First-principles data

r²SCAN+rVV10 predicts that the (V_O + H) complex near the interface of an amorphous Al2O3 layer on SnO(001) (2.7 Å into the SnO from interface 1) (remark: one site in one model; includes a wider rearrangement of the stack; the passivant doesn't stay bonded at the defect; an unsure charge correction; its depth differs with its charge; not checked against measurements) has a passivation reaction energy (negative if exothermic) exchanging atoms with H2 molecules (Fermi level at mid-gap of SnO) of -0.53 eV.
r²SCAN predicts that an O vacancy with added 2 H near the interface of SiO2 on Si(001) (model 2) (1.4 Å into the amorphous SiO2 from interface 1) (remark: one site in one model; not checked against measurements) has a passivation reaction energy (negative if exothermic) exchanging atoms with H2 molecules (Fermi level at mid-gap of Si) of -0.53 eV.
HSE gives nitrogen substituting for silicon with added hydrogen close to the interface between Si4O5N2 and Si(001) (2.1 Å into the Si from interface 1) (remark: one site in one model; includes a wider rearrangement of the stack; the passivant doesn't stay bonded at the defect; not checked against measurements) a passivation reaction energy (negative if exothermic) exchanging atoms with H2 molecules (Fermi level at mid-gap of Si) of -0.80 eV.
HISS gives O vacancy with added H near the amorphous HfO2/amorphous InGa3Zn2O8 interface (2.0 Å into the amorphous HfO2 from interface 1) (remark: one site in one model; includes a wider rearrangement of the stack; a lower structure may be missing; the passivant doesn't stay bonded at the defect; its depth differs with its charge; not checked against measurements) a passivation reaction energy (negative if exothermic) exchanging atoms with H2 molecules (Fermi level at mid-gap of amorphous InGa3Zn2O8) of -2.08 eV.
HSE predicts that a Si vacancy with added 2 H near the interface of HfSiO4 on Si(001) (3.1 Å into the Si from interface 1, the upper (001) face of Si against HfSiO4) (remark: one site in one model; includes a wider rearrangement of the stack; the defect moves or rebonds away from this site; not checked against measurements) has a passivation reaction energy (negative if exothermic) exchanging atoms with H2 molecules (Fermi level at mid-gap of Si) of -0.50 eV.
r²SCAN predicts that an O vacancy with added 2 H near the interface of SiO2 on the polar faces of 4H-SiC (0.7 Å into the amorphous SiO2 from interface 2, the C face, (000-1), of 4H-SiC against SiO2) (remark: one site in one model; not checked against measurements) has a passivation reaction energy (negative if exothermic) exchanging atoms with H2 molecules (Fermi level at mid-gap of 4H-SiC) of -1.98 eV.
HSE gives an N dangling bond plus added H (two Si back-bonds) near the Si3N4/GaN polar-face interfaces (2.7 Å into the amorphous Si3N4 from interface 1, the Ga face, (0001), of GaN against Si3N4) (remark: one site in one model; a lower structure may be missing; not checked against measurements) a passivation reaction energy (negative if exothermic) exchanging atoms with H2 molecules (Fermi level at mid-gap of GaN) of -2.17 eV.
HISS gives a Si dangling bond (backed by three Si) with added H near the interface of SiO2 on Si0.75Ge0.25(001) strained to Si (0.8 Å into the Si0.75Ge0.25 from interface 2) (remark: one site in one model; a lower structure may be missing; the same calculation in HSE06 missed its lab check) a passivation reaction energy (negative if exothermic) exchanging atoms with H2 molecules (Fermi level at mid-gap of Si0.75Ge0.25) of -1.16 eV.
r²SCAN gives a vacant N site with H introduced at the defect near the boundary between Si3N4 and (001)-oriented Si (0.3 Å into the amorphous Si3N4 from interface 1) (remark: one site in one model; the defect moves or rebonds away from this site; the passivant doesn't stay bonded at the defect; includes a wider rearrangement of the stack; not checked against measurements) a passivation reaction energy (negative if exothermic) exchanging atoms with H2 molecules (Fermi level at mid-gap of Si) of 0.58 eV.
HISS gives W_Ga-H complex near the a-Al2O3/a-InGa3Zn2O8 interface (0.6 Å into the amorphous InGa3Zn2O8 from interface 1) (remark: one site in one model; includes a wider rearrangement of the stack; an unsure charge correction; the passivant doesn't stay bonded at the defect; its depth differs with its charge; not checked against measurements) a passivation reaction energy (negative if exothermic) exchanging atoms with H2 molecules (Fermi level at mid-gap of amorphous InGa3Zn2O8) of -2.01 eV.
HSE predicts that the nitrogen vacancy with added hydrogen near the interface of pseudomorphic Al0.25Ga0.75N on GaN(0001) (1.0 Å into the Al0.25Ga0.75N from interface 1, the Ga face, (0001), of GaN against Al0.25Ga0.75N) (remark: one site in one model; the passivant doesn't stay bonded at the defect; not checked against measurements) has a passivation reaction energy (negative if exothermic) exchanging atoms with H2 molecules (Fermi level at mid-gap of GaN) of 0.14 eV.
HSE predicts that an N vacancy with 2 H atoms added near the interface between SiO2 and the polar faces of GaN (1.3 Å into the GaN from interface 1, the Ga face, (0001), of GaN against SiO2) (remark: one site in one model; the defect moves or rebonds away from this site; includes a wider rearrangement of the stack; an unsure charge correction; its depth differs with its charge; not checked against measurements) has a passivation reaction energy (negative if exothermic) exchanging atoms with H2 molecules (Fermi level at mid-gap of GaN) of 0.09 eV.
HISS gives complex of one indium vacancy and 2 hydrogen atoms near the a-HfO2/a-In2O3 interface (3.0 Å into the amorphous In2O3 from interface 1) (remark: one site in one model; includes a wider rearrangement of the stack; not checked against measurements) a passivation reaction energy (negative if exothermic) exchanging atoms with H2 molecules (Fermi level at mid-gap of amorphous In2O3) of -4.79 eV.